First-principles data

r2SCAN run on rhombohedral Ta4Mo [R-3m], [11-20] axis strained by +2.25%, remaining dimensions unchanged (remark: without LO-TO splitting) finished: maximum zone-center phonon frequency (no LO-TO splitting) = 205 cm^-1
r2SCAN run on cubic Nb3Pd [Pm-3n] finished: ρ = 9.231 g/cm^3, average nearest-neighbour interatomic distance = 2.664 Å, lattice parameter a = 5.175 Å, average distance from the Nb site to its 14 nearest neighbors = 3.007 Å
SCAN run on cubic Zr2NiAg [Fm-3m] (remark: doubtful: it includes the strain energy of another functional's geometry) finished: E_form = -0.13 eV/atom
HSE06 run on tetragonal Nb2Co2GaSb [I-42d] finished: E_form = -0.31 eV/atom